Within DFT-PBEsol, Ni_Ru at the Σ5 (310)[001] STGB of CsCl-type RuAl (solute coverage of one atom per 0.84 nm²) (remark: not checked against measurements) is found to have a segregation energy from a substitutional site in bulk RuAl (negative if bound) (most stable site) of 0.15 eV.